When AlAsGa5N5 in #156 is calculated with LDA, the density of states within about 0.4 eV of the Fermi energy is 0.100 states/eV per atom.

We ran HSE06 on O3S4Sr3Ta2 in #173 and found that its density of states within about 0.4 eV of the Fermi energy is 0.222 states/eV per atom.